DFT results

Calculations on an O atom (bonded to 1 In, 2 Ga and 1 Zn; 3.92 Å from the defect) at an O vacancy holding one H (charge +1; as H on metal; the missing O was bonded to 2 In and 1 Zn; nearest metals In at 2.1 Å, In at 2.1 Å, Zn at 2.7 Å, Zn at 3.6 Å and Zn at 3.6 Å) in amorphous InGaZnO4 of low density (5.53 g/cm³) with HSE06 on r2SCAN geometries (remark: such values missed their lab check; a learned potential made the glass) yield a ¹⁷O QCC (C_Q) of 4.19 MHz.